1. HCHO adsorbed on the Mo(110) surface: rev-vdW-DF2 shortest bond from adsorbate C to surface Mo 2.28 Å, shortest bond from adsorbate H to surface Mo 2.08 Å, shortest bond from adsorbate O to surface Mo 2.08 Å, longest C-H bond length within the adsorbate 1.15 Å, C-O bond length within the adsorbate 1.44 Å